DFT results

crystal; space group; method; remark; result
In3Zr; I4/mmm; r2SCAN; -; average interband ε₂ between 800 and 2500 nm 16
CrBeDy3S7; P63; HSE06; 4f levels left out; theoretical energy band gap 2.1 eV
Co2OF3; Cmcm; HSE06; -; "maximum magnitude of the atomic-sphere moment μ(Co) 2.87 Bohr magnetons; maximum magnitude of the atomic-sphere moment μ(O) 0.34 Bohr magnetons"
K4Ti2PO4F9; P21/c; r2SCAN; -; enthalpy of formation -3.3 eV per atom
ThMnSe3; Cmcm; r2SCAN; -; "Th quadrupolar coupling constant CQ (absolute value) 1302 MHz; position of the highest-frequency peak in the thorium NQR spectrum 373 MHz"
FeNiAs; P4/nmm; r2SCAN; -; net magnetization 0.9 μB per atom
Pd2CoLa6; P21/c; r2SCAN; -; "logarithmic derivative of the magnetic moment with respect to volume 4.39; bulk modulus 33.8 GPa"
In9Sr3Ge2; Immm; r2SCAN; -; ρλ along the worst axis 31.0 ×10⁻¹⁶ Ω m²
VRhNiS4; Imma; r2SCAN; -; atomic volume 17 Å³ per atom
Ni3CuGe2; Imma; r2SCAN; -; "number of 3d electrons per nickel atom in filled states 8.9; centroid of the occupied Ni 3d PDOS (EF = 0) -2.23 eV; number of 3d electrons per copper atom in filled states 9.8; centroid of the occupied Cu 3d PDOS (EF = 0) -3.00 eV; number of 4s electrons per germanium atom in filled states 1.5; centroid of the occupied Ge 4s PDOS (EF = 0) -9.95 eV"
Ba2GeBr6; P21/c; r²SCAN+rVV10; -; "hole mass 6° off the c-axis 1.3 m_0; effective hole mass along a direction tilted 6° from the normal to the b–c plane 2.2 m_0; m*h,b 2.5 m_0"
ZnRh6Ti5; Immm; r2SCAN; -; "interband imaginary permittivity ε″ at 0.5 eV 59; interband imaginary permittivity ε″ at 0.75 eV 35; interband imaginary permittivity ε″ at 1 eV 32; interband imaginary permittivity ε″ at 1.25 eV 33; interband imaginary permittivity ε″ at 1.5 eV 25; interband imaginary permittivity ε″ at 2 eV 18"